Calculated properties

1. amorphous form of InGaZnO4, O atom (bonded to 1 In, 2 Ga and 1 Zn; 2.90 Å from the defect) at an O vacancy (charge +2; the missing O was bonded to 2 In and 1 Ga; nearest metals Ga at 2.1 Å, In at 2.5 Å, In at 2.5 Å, Ga at 2.6 Å and Ga at 3.3 Å): HSE06 on r2SCAN geometries (remark: such values missed their lab check; a learned potential made the glass) oxygen-17 quadrupolar coupling C_Q 2.33 MHz